First-principles data

Calculations on Pt2Ag6Au (space group C2/m) with r2SCAN yield an interband ε2 (0.5 eV) of 79, an interband ε2 (0.75 eV) of 38, an interband ε2 (1 eV) of 21, an interband ε2 (1.25 eV) of 15, an interband ε2 (1.5 eV) of 14 and an interband ε2 (2 eV) of 12.

With r2SCAN, we obtain for LiAcIr2Ga2 (space group P-3m1) an interband ε2 (3 eV) of 9.5 and an interband ε2 (5 eV) of 5.4.

Calculations on Bi2In5Te (space group Cm, no. 8) with r2SCAN+rVV10 yield an interband ε2 (3 eV) of 13 and an interband ε2 (5 eV) of 3.8.

With r2SCAN, we obtain for Zn4Pd2Ba3 (space group C2/m, no. 12) an interband ε2 (0.5 eV) of 55, an interband ε2 (0.75 eV) of 33, an interband ε2 (1 eV) of 27, an interband ε2 (1.25 eV) of 23, an interband ε2 (1.5 eV) of 19 and an interband ε2 (2 eV) of 11.

Calculations on InAgPd3Sr (space group P-6m2, no. 187) with r2SCAN yield an interband ε2 (0.5 eV) of 40, an interband ε2 (0.75 eV) of 20, an interband ε2 (1 eV) of 19, an interband ε2 (1.25 eV) of 23, an interband ε2 (1.5 eV) of 18 and an interband ε2 (2 eV) of 18.

Calculations on Au5Cu6Ge (space group Immm, no. 71) with r2SCAN yield an interband ε2 (3 eV) of 7.4 and an interband ε2 (5 eV) of 5.9.

Calculations on IrGe2 (space group I4/mcm) with r2SCAN yield an interband ε2 (0.5 eV) of 35, an interband ε2 (0.75 eV) of 20, an interband ε2 (1 eV) of 17, an interband ε2 (1.25 eV) of 18, an interband ε2 (1.5 eV) of 22 and an interband ε2 (2 eV) of 16.

Calculations on Rh3Ho2Ge5 (space group Ibam, no. 72) with r2SCAN yield an interband ε2 (3 eV) of 14 and an interband ε2 (5 eV) of 9.9.

With r2SCAN, we obtain for Sn2Sr (space group R-3m, no. 166) an interband ε2 (3 eV) of 15 and an interband ε2 (5 eV) of 5.8.

Calculations on LaZn2 (space group Fd-3m) with r2SCAN yield an interband ε2 (0.5 eV) of 41, an interband ε2 (0.75 eV) of 52, an interband ε2 (1 eV) of 109, an interband ε2 (1.25 eV) of 42, an interband ε2 (1.5 eV) of 28 and an interband ε2 (2 eV) of 27.

With r2SCAN, we obtain for FeB-type ZrGe an interband ε2 (0.5 eV) of 68, an interband ε2 (0.75 eV) of 54, an interband ε2 (1 eV) of 36, an interband ε2 (1.25 eV) of 31, an interband ε2 (1.5 eV) of 24 and an interband ε2 (2 eV) of 18.

With r2SCAN, we obtain for InNb12Sb3 (space group Pmmm, no. 47) an interband ε2 (0.5 eV) of 86, an interband ε2 (0.75 eV) of 57, an interband ε2 (1 eV) of 41, an interband ε2 (1.25 eV) of 40, an interband ε2 (1.5 eV) of 37 and an interband ε2 (2 eV) of 26.

With r2SCAN, we obtain for Ag6Pd6Ba (space group Immm, no. 71) an interband ε2 (3 eV) of 9.8 and an interband ε2 (5 eV) of 4.7.

Calculations on SnRh2LaGe (space group P4/nmm, no. 129) with r2SCAN yield an interband ε2 (0.5 eV) of 39, an interband ε2 (0.75 eV) of 45, an interband ε2 (1 eV) of 43, an interband ε2 (1.25 eV) of 26, an interband ε2 (1.5 eV) of 16 and an interband ε2 (2 eV) of 16.

With r2SCAN, we obtain for PtCaSb (space group Pnma, no. 62) an interband ε2 (3 eV) of 11 and an interband ε2 (5 eV) of 6.6.

With r2SCAN, we obtain for Zr5Hf2Sc (space group I4/mmm, no. 139) an interband ε2 (0.5 eV) of 50, an interband ε2 (0.75 eV) of 40, an interband ε2 (1 eV) of 38, an interband ε2 (1.25 eV) of 29, an interband ε2 (1.5 eV) of 23 and an interband ε2 (2 eV) of 16.